First-principles data

decomposition of adsorbed PO to adsorbed atomic O and P on silicon-terminated IrSi(011) (b < a < c axis convention); rev-vdW-DF2; O-P distance in the transition state (breaking bond): 2.73 Å; magnitude of the transition state's imaginary frequency (rigid slab): 105 cm-1; net Bader charge on the adsorbate in the transition state: -1.12 e; zero-point correction to the forward barrier: -0.03 eV